rev-vdW-DF2 predicts that Ru(C2H5)Cl(CO)3* dissociation to Ru(C2H4)Cl(CO)3* + H* at the (0001) surface of ruthenium (remark: further bonds break past the saddle) has a length of the breaking C-H bond in the transition state of 1.59 Å, a magnitude of the TS imaginary frequency with the slab atoms held fixed of 922 cm⁻¹, a Bader charge on the adsorbate in the transition state (net) of -1.13 e and a ZPE correction to the forward barrier of -0.16 eV.